Within r2SCAN+rVV10, Ba2ZnSe3 in Pnma is found to have a NN Zn–Se separation of 2.45 angstrom and a NN Ba–Se separation of 3.20 angstrom.